DFT results

PET-MAD-S 1.6 (machine-learned potential) predicts that Zn2AgCo (P4/mmm, tetragonal) (+1% equibiaxial strain in (001), other strain components zero) has a strain energy per atom of 2.120 meV per atom and an average in-plane normal stress (+ tensile, − compressive) of 2.470 GPa.
DFT (PBEsol) gives GaB12C2 (R-3m, rhombohedral) (-2.4% strain applied along the [0001] axis) a strain energy per atom of 6.821 meV per atom and a longitudinal stress in uniaxial tension (+) or compression (−) of -11.46 GPa.